* Mg₅TaN₄ [P2/c]: DFT-PBEsol B0 105 GPa